Simulation summary

GaN(10$\bar{1}$0) with one NH$_2$ adsorbed at each top-layer Ga site and one H at each top-layer N site, Ga atom (in C2H6Ga; bonded to 2 C, and to 2 N of the surface) of the adsorbed product of the step N-H* + GaMe3 → N-GaMe2* + CH4, θ = 1.01 nm⁻²
functional: r2SCAN ΔSCF on r2SCAN+rVV10 geometries
remark: its lab check passed, but had no case like this; its calibration, in a metal, may not carry over; the product may have lower forms
Ga 2p3/2 core ionization energy (relative to the vacuum level of the surface with no adsorbate, calibrated using one experimental peak): 1120.97 eV

monolayer MgCl$_2$ on monolayer PtSe$_2$ (parallel, AbC AbC stacking), site order bottom to top, uppercase = anion, coherently strained layers
functional: rev-vdW-DF2 with spin-orbit coupling
remark: not checked against measurements
Γ-point valence band edge referenced to the upper vacuum level: -5.382 eV
fraction of the VBM probability density in layer 1 from the bottom: 100 %
fraction of the VBM probability density in layer 2 from the bottom: 0.00 %
conduction band edge at a fraction 0.44 of the Γ→M path, referenced to the vacuum level above the slab: -4.286 eV
layer-resolved CBM weight (layer 1, numbered bottom to top): 98 %
layer-resolved CBM weight (layer 2, numbered bottom to top): 2 %

amorphous In-Zn oxide (In:Zn = 1:2), In atom (bonded to 5 O; 3.07 Å from the defect) at an O vacancy holding one H (charge +1; as H on metal; the missing O was bonded to 1 In and 3 Zn; nearest metals Zn at 1.7 Å, Zn at 2.0 Å, Zn at 2.3 Å, In at 2.8 Å and In at 3.1 Å)
functional: r²SCAN
remark: not checked against measurements; a learned potential made the glass; includes a lasting rearrangement of the glass; without the cell's charged background, about 0.2 eV higher per unit of positive charge; with the core hole its sign may differ
initial-state In 1s core-level shift (CLS) from the mean In binding energy in the defect-free film: 0.22 eV
In 1s binding energy shift without final-state effects, relative to the same atom in the absence of the defect: 0.06 eV

hydroxylated bixbyite In$_2$O$_3$(111), OH_br density = 3.4 nm⁻² (br = bridging), reaction O-H* + O-InMe2* → (O)2InMe* + CH4 (later ligand exchange; following O-H* + InMe3 → O-InMe2* + CH4; the grafted In is bonded to one O and one OH of the surface), surface supercell of 1.78 nm²
functional: HSE06-D3(BJ)//r2SCAN+rVV10
remark: not checked against measurements
reaction energy including product desorption, at the best site found: 0.54 eV

ferroelectric NbLiO$_3$ (R3c), point defect $\mathrm{Br_{O}}$
functional: DD-RSH-CAM
minimum Br–Li interatomic distance in charge state 0: 2.29 Å
off-center distance of the Br dopant, charge state 0: 0.41 Å
minimum Br–Li interatomic distance in charge state -1: 2.29 Å
off-center distance of the Br dopant, charge state -1: 0.36 Å

Ge dangling bond (Ge_3≡Ge•) with added F near the SiO$_2$/Ge(001) interface, depth in Ge = 1.0 Å, relative to interface 2
functional: HSE
remark: one site in one model; shallow levels aren't counted; a lower structure may be missing
defect charge stable across the Ge bandgap: 0.00 e

hydroxylated α-Al$_2$O$_3$(1$\bar{1}$02) (4.1 terminal OH/nm², 4.1 bridging OH/nm²), band of the symmetric Si-C stretch of CH3 bonded to Si (one mode per cell) at the reacting site after the step O-H* + SiMe3(NMe2) → O-SiMe3* + HNMe2, simulation cell of 1.2 nm²
functional: GGA-PBEsol
remark: not checked against measurements; the product may have lower forms
out-of-plane IR intensity per cell: 0.7 km/mol

the reaction cyclo[CH(O)CH2CH2CHCHCH2CH2CH]* → cyclo[CCH(O)CH2CH2CHCHCH2CH2]* + H* on Rh(100)
functional: RPBE//rev-vdW-DF2
remark: not checked against measurements
reaction energy relative to isolated adsorbed species, without coadsorbate interactions: -0.57 eV

amorphous InGaZnO4, O atom (bonded to 1 In, 2 Ga and 1 Zn; 3.36 Å from the defect) at an O vacancy with one H 2.3 Å away (charge +1; as H on metal; the missing O was bonded to 1 In, 1 Ga and 2 Zn; the metals nearest to the vacant site are Ga at 2.0 Å, Zn at 2.2 Å, Zn at 2.4 Å, In at 3.0 Å and Ga at 3.1 Å)
functional: r²SCAN
remark: such values missed their lab check; a learned potential made the glass; the sign means little, as η is near 1
electric quadrupole coupling constant C_Q of the O-17 nucleus: 1.96 MHz
EFG tensor asymmetry: 0.92

Sr-Ta co-doped m-Hf$_{0.5}$Zr$_{0.5}$O$_2$ (P21/c), 3.12 cat% Sr and 6.25 cat% Ta, fully relaxed, single Zr$_{15}$Hf$_{14}$Ta$_2$SrO$_{64}$ SQS
functional: r²SCAN
⟨ε^S⟩, static relative permittivity: 19.7
ε$_{min}$^S (static, smallest principal value): 15.9
middle eigenvalue of the static dielectric tensor at fixed strain: 20.7
highest principal component of the static clamped-strain permittivity: 22.5

HBr-adsorbed Cu$_2$O(111) (surface density 9.7 HBr nm⁻², no preadsorbed species), removal of one surface atom as CuBr(g), cell area 1.24 nm²
functional: RPBE//r2SCAN+rVV10
remark: not checked against measurements; a rebuilt layer, which a real surface needn't reach; an upper bound
lowest removal energy found among the sites, with any ligands supplied by the surface: 1.49 eV

H elimination from adsorbed SiH$_3$CH$_3$ to adsorbed SiH$_2$CH$_3$ on Si-terminated IrSi(011) (lattice axes b < a < c) carrying 5.1 F/nm², A = 1.57 nm²
functional: optB88-vdW//rev-vdW-DF2
remark: the same calculation in rev-vdW-DF2 missed its lab check on clean surfaces' barriers
reverse activation energy relative to the separately adsorbed products: 1.53 eV

AlH3(N(CH3)3) adsorbed on Al/Sc-terminated Al3Sc(111) precovered with 3.0 (Cp) per nm², A = 2.03 nm²
functional: optB88-vdW//rev-vdW-DF2
remark: the same calculation in rev-vdW-DF2 missed its lab check on clean surfaces; the surface itself rearranges; an adsorbed state may be short-lived; it may split as it lands; may include a further rebuilding of the surface; the clean surface's cell may differ in width
adsorption energy difference from the bare surface (positive if weaker): 0.10 eV

the gas-phase ion-pair formation e⁻ + Ni(allyl)(hfac) → Ni(hfac)⁻ + allyl⁺ + e⁻, hfac: hexafluoroacetylacetonato
functional: ωB97M-V//ωB97X-D3(BJ)
remark: not checked against measurements; a ground state's spin is unsure
thermochemical threshold E$_{th}$(0 K): 9.00 eV

a-ZrO$_2$-coated a-SiO$_2$, O atom (bonded to 3 Zr at 2.00 to 2.24 Å; 3.5 Å from the defect's centre; 4.4 Å into the amorphous ZrO2 from the interface) at interstitial H (charge -1; 3.1 Å into the amorphous ZrO2 from the interface) in a stack
functional: r2SCAN ΔSCF on HSE06 geometries
remark: atoms' shifts narrowly missed their lab check; one small model of the interface
O 1s binding energy shift relative to the average inside the defect-free amorphous ZrO$_2$: -0.57 eV

amorphous oxide of In and Ga in the atomic ratio 1:5, Ga atom (bonded to 4 O; 2.86 Å from the defect) at interstitial H (charge +1; as a hydroxyl; nearest metals Ga at 2.3 Å, In at 2.4 Å, Ga at 2.5 Å, In at 2.7 Å and Ga at 2.8 Å)
functional: r²SCAN
remark: such values missed their lab check; a learned potential made the glass
nuclear quadrupole coupling constant C_Q of ⁷¹Ga: -16.5 MHz
EFG tensor asymmetry: 0.22

reaction C2* → 2 C* on Al-terminated D023-ZrAl3(110)
functional: rev-vdW-DF2
carbon–carbon distance in the transition structure (bond being broken): 2.37 Å
TS imaginary mode frequency with a frozen slab (absolute value): 372 1/cm
net Bader charge of the adsorbate at the transition state: -4.36 e
ZPE correction to the forward barrier: -0.06 eV

planar-constrained hexagonal h-AlN with 8.33% of the cations replaced by Mg and 8.33% by Hf, -2% biaxial strain relative to the wurtzite phase's (0001) plane, one Al$_{40}$Mg$_4$Hf$_4$N$_{48}$ SQS cell
functional: r²SCAN
remark: not checked against measurements
energy referenced to the wurtzite film: 478.7 meV per formula unit

AlN(0001) covered by 3/4 ML OH + 1/4 ML H$_2$O at Al atop sites, band of the O-H stretch of OH bonded to Al (one mode per cell), simulation cell of 1.0 nm²
functional: r2SCAN+rVV10
remark: the slab has an unscreened polarization field; noisy force constants
Cartesian IFC between the bonded atoms in the bond direction: 49.5 eV/Å²

rutile GeO2 (P42/mnm), Cu on Ge's site, charge 0, spin 3/2, about Cs symmetry, nucleus: Cu with 6 O at 1.90 to 1.98 Å, part of the defect and with the most spin
functional: HSE
remark: transition-metal guests' couplings missed their lab check; the orbital term is left out, and may be large
⁶³Cu anisotropic hyperfine constant b (A∥ = a + 2b): -10.2 MHz

amorphous oxide of In and Zn in the atomic ratio 1:1, H on metal at interstitial H (charge -1)
functional: r²SCAN
remark: such values missed their lab check, which had only other elements; a learned potential made the glass; some sites may ionize in a larger cell; some sites aren't minima in HSE06; some sites include a lasting rearrangement of the glass; most sites probably have a lower form
²H quadrupole coupling constant magnitude C_Q averaged over the 9 sites where the ²H bonds to 1 In and 1 Zn: 0.067 MHz
²H quadrupole coupling constant magnitude C_Q averaged over the 3 sites where the ²H bonds to 1 In and 2 Zn: 0.050 MHz
²H NQCC magnitude abs(C_Q), averaged over the 5 sites where it is bonded to 2 Zn: 0.052 MHz

Mo$_3$Si (Pm$\bar{3}$n), self-supporting film (orientation (110), thickness 1.12 nm), 13 atomic layers, Si-terminated on both sides, T = 300 K, transport along [001]
functional: RPBE on rescaled r2SCAN geometries
remark: not checked against measurements
width-normalized ballistic conductance at ΔE$_F$ = -0.2 eV: 7.15 G₀/nm
width-normalized ballistic conductance at ΔE$_F$ = -0.1 eV: 6.72 G₀/nm
width-normalized ballistic conductance at ΔE$_F$ = +0.1 eV: 9.29 G₀/nm
width-normalized ballistic conductance at ΔE$_F$ = +0.2 eV: 9.72 G₀/nm

amorphous In-Ga-Zn oxide (In:Ga:Zn = 3:2:1), O atom (bonded to 2 In and 1 Ga at 1.84 to 2.13 Å), defect-free, quenched sample 3
functional: r2SCAN with semicore states
remark: such values missed their lab check; a learned potential made the glass
electric quadrupole coupling constant C_Q of the O-17 nucleus: 5.20 MHz

2H-WS$_2$, $\mathrm{V_{W}}$-$\mathrm{Ta_{W}}$ complex, 2H, expt. lattice, -1 charge state
functional: r²SCAN
mean QTAIM charge q(S) of 2 atoms 1.9 Å from the centre of the defect: -0.69 e
Bader partial charge q on one tungsten atom lying 2.7 Å from the defect center: 1.43 e
mean Bader charge on the 2 S atoms in the lower-valued of 2 groups at 2.9 Å from the defect centre: -0.74 e
2-atom average QTAIM charge for the higher-valued of 2 kinds of S site 2.9 Å from the defect centre: -0.61 e
Bader partial charge q on one sulfur atom lying 3.6 Å from the defect center: -0.60 e
mean Bader charge on the 2 S atoms in the lower-valued of 2 groups at 3.7 Å from the defect centre: -0.74 e